DFT results

| Compound | Symmetry | Method | Result |
|---|---|---|---|
| Pt3Zn4 | R-3m | r2SCAN meta-GGA | optical dielectric constant (real part, 633 nm) -8.3; dielectric loss factor ε″ at 633 nm wavelength 15 |
| SrSnN | P4/nmm | r2SCAN meta-GGA | Sn–N nearest-neighbor distance 2.05 Å; Sr–N nearest-neighbor distance 2.50 Å |
| C5H8NO3PS | P21/c | r²SCAN+rVV10 | n(C 2p) per atom summed over filled states 2.8; VBM-referenced center of mass of the occupied C 2p partial DOS -5.54 eV; n(H 1s) per atom summed over filled states 0.6; VBM-referenced center of mass of the occupied H 1s partial DOS -6.92 eV; n(P 3p) per atom summed over filled states 1.3; VBM-referenced center of mass of the occupied P 3p partial DOS -5.75 eV |
| Nb2RhPt | P4/mmm | r2SCAN meta-GGA | shortest Nb–Nb bond length 2.82 Å; Rh–Pt nearest-neighbor distance 2.82 Å |
| Th2N2Se | P63/mmc | r2SCAN meta-GGA | V/N 20.4 Å³ per atom |
| Sc3Fe2Sn4 | C2/m | r2SCAN meta-GGA | n(Sc 3d) per atom summed over filled states 1.9; DOS-weighted average of E − E_F over occupied Sc 3d states -1.73 eV; n(Fe 3d) per atom summed over filled states 6.8; DOS-weighted average of E − E_F over occupied Fe 3d states -2.48 eV; n(Sn 5s) per atom summed over filled states 1.5; DOS-weighted average of E − E_F over occupied Sn 5s states -7.72 eV |
| Fe2Rh | I4/mmm | r2SCAN meta-GGA | electric field gradient V_zz at Fe -0.07 ×10²¹ V/m²; Fe quadrupolar asymmetry parameter η_Q 0.00; electric field gradient V_zz at Rh 1.31 ×10²¹ V/m²; Rh quadrupolar asymmetry parameter η_Q 0.00 |
| CaGdAgF6 | P-6 | r2SCAN meta-GGA | ⟨μ_spin(Gd)⟩ including induced moments 7 Bohr magnetons |
| PuSi (plutonium monosilicide) | Pnma | r2SCAN meta-GGA | shortest Si–Si bond length 2.42 Å; Pu–Si nearest-neighbor distance 3.01 Å |
| BaY(BO3)2 | C2/c | HSE06 hybrid DFT | highest O on-site moment magnitude within atom-centered spheres 0.17 Bohr magnetons |
| ScFe2BP | I4mm | r2SCAN meta-GGA | optical dielectric constant (real part, 633 nm) 1.8; dielectric loss factor ε″ at 633 nm wavelength 19 |
| ZrP2S6 | P42/m | r2SCAN meta-GGA | average Bader volume of Zr 12.8 Å³; average Bader volume of P 10.7 Å³; average Bader volume of S 29.6 Å³ |
| PdSi4P4 | P1 | r2SCAN meta-GGA | imaginary dielectric function ε_2 (interband only) at 3 eV 15; imaginary dielectric function ε_2 (interband only) at 5 eV 14 |
| AgGa2 | I4/mcm | r2SCAN meta-GGA | optical dielectric constant (real part, 633 nm) -29; dielectric loss factor ε″ at 633 nm wavelength 25 |
| Ag3Bi3ZrSe8 | R-3m | r²SCAN+SOC | spin-splitting energy ΔE (VB) 0.00 meV; coefficient α of the SOC-induced valence-band spin splitting 0.00 eV Å; spin-orbit-induced spin splitting in the conduction band 0.00 meV; conduction-band spin-splitting coefficient α 0.00 eV Å |
| Hg3(SO4)2(OH)2·H2O | C2/c | r²SCAN+SOC | spin-splitting energy ΔE (VB) 0.00 meV; coefficient α of the SOC-induced valence-band spin splitting 0.00 eV Å; spin-orbit-induced spin splitting in the conduction band 0.00 meV; conduction-band spin-splitting coefficient α 0.00 eV Å |
| TaCo2B2 | I4/mmm | r2SCAN meta-GGA | maximum ρλ over the transport axes 11.4 ×10⁻¹⁶ Ω m² |
| CuMg2InS4 | I-42m | r2SCAN meta-GGA | Cu–S nearest-neighbor distance 2.33 Å; Mg–S nearest-neighbor distance 2.44 Å; In–S nearest-neighbor distance 2.48 Å |
| CsRbZn2As2 | P-3m1 | r²SCAN+rVV10 shifted to the HSE06 gap | refractive index perpendicular to the c axis at 589 nm 3.47; refractive index along the c axis at 589 nm 2.44 |
| IrPSe | P213 | r2SCAN meta-GGA | density-of-states mass of conduction electrons 0.64 m_0; effective density of states in the conduction band at 300 K 1.3e+19 per cm³; energy separation to the next conduction band 0.56 eV; hole effective mass m_h* 0.55 m_0; hole DOS effective mass 2.9 m_0; valence band effective density of states N_v at 300 K 1.2e+20 per cm³ |
| Cs2TlPCl6 | Fm-3m | r²SCAN+rVV10 shifted to the HSE06 gap | zero-frequency electronic refractive index 2.30; high-frequency dielectric constant 5.27; 589 nm refractive index 2.60; lowest photon energy with direct absorption coefficient α_dir ≥ 1 μm⁻¹ 1.47 eV; computed optical absorption onset relative to E_g 0.02 eV; lowest photon energy with direct absorption coefficient α_dir ≥ 10 μm⁻¹ 2.31 eV |
| LaRhSn | P-62m | r2SCAN meta-GGA | rigidity modulus 33.5 GPa; E-modulus 90.4 GPa; ν 0.35; density ρ 8.66 g/cc; incompressibility K 99.5 GPa; universal anisotropy 0.29 |
| AgCu3O4 | P42/m | r2SCAN meta-GGA | magnetic moment 0.00 Bohr magnetons per atom |
| La3Pd2Si3 | Cmcm | r2SCAN meta-GGA | V/N 23.4 Å³ per atom |